Computed values

HfTiSi(0 1 0) (space group Pnma), 5.5 Å slab by DFT (r2SCAN) => surface energy 2.29 J/m2
Ni<sub>2</sub>HfSi(0 0 1) (space group Pmma), 18.1 Å slab by DFT (PBEsol) => surface energy 2.70 J/m2
Mg<sub>2</sub>Hg<sub>4</sub>Se<sub>5</sub>S (space group P1) by PET-MAD-S 1.6 (machine-learned potential) => atomic volume 28.0 Å3/atom
BeZn<sub>4</sub>Te<sub>5</sub> (space group R3m), Li<sub>Zn</sub> defect (site 3 of 4), 1 in every 16 substituted by DFT (r2SCAN) => substitutional energy 0.03 eV
NbAu<sub>2</sub> (space group P6/mmm), Ti<sub>Nb</sub> defect, 1 in every 9 substituted by DFT (r2SCAN) => average DOS within approximately ±0.4 eV of the Fermi level 0.345 states/eV per atom
Ba2SrAu (space group P4/mmm) by HISS => average DOS within approximately ±0.4 eV of the Fermi level 0.898 states/eV per atom
Pb<sub>2</sub>HgO<sub>2</sub>Cl<sub>2</sub>(1 1 0) (space group C2/m), 11.0 Å slab by SCAN+rVV10 (remark: doubtful: it includes the strain energy of another functional's geometry) => surface energy 0.49 J/m2
In<sub>3</sub>GaN<sub>2</sub>As<sub>2</sub> (space group Amm2), neutral N<sub>As</sub> defect, 32 atoms per supercell, pure elements as reference by r2SCAN+SOC (remark: doubtful: it includes the strain energy of another functional's geometry) => defect formation enthalpy ΔH<sub>f</sub> 0.40 eV
Ruddlesden-Popper Ba<sub>2</sub>SnO<sub>4</sub> (space group I4/mmm), Be<sub>Sn</sub> defect, 1 in every 5 substituted by DFT (r2SCAN) => M<sub>tot</sub> per cell 2 Bohr magnetons, highest spin magnetic moment among all atomic sites 0.420 Bohr magnetons
BaSrCd<sub>2</sub>Hg<sub>2</sub> (space group Imm2) by rMS-RPBEl (remark: doubtful: it includes the strain energy of another functional's geometry) => formation energy from the elements -0.38 eV/atom
NbNiSi(0 0 1) (space group Pnma), 10.5 Å slab by DFT (r2SCAN) => mean nearest-neighbour (NN) spacing 2.399 angstrom, distance between the top and bottom atomic planes of the slab 9.232 angstrom, separation of the closest pair of atoms 2.262 angstrom
CsKCd<sub>2</sub>P<sub>2</sub> (space group P-3m1), neutral v<sub>P</sub> defect, supercell of 24 atoms by DFT (PBEsol) (remark: doubtful) => M<sub>tot</sub> per cell 0.444 Bohr magnetons, highest spin magnetic moment among all atomic sites 0.027 Bohr magnetons